First-principles data

HSE06 on r2SCAN geometries predicts that an O atom (bonded to 2 Ga; to 2 Ga and 1 Zn without the defect; 2.90 Å from the defect) at interstitial H (charge +1; as a hydroxyl; nearest metals Zn at 2.4 Å, Ga at 2.5 Å, Zn at 2.7 Å, Zn at 3.3 Å and Zn at 3.3 Å) in low-density a-InGaZnO4 (ρ = 4.75 g/cm³) (remark: such values missed their lab check; a learned potential made the glass; includes a lasting rearrangement of the glass; the sign means little, as η is near 1) has a nuclear quadrupole coupling constant C_Q of ¹⁷O of 5.81 MHz.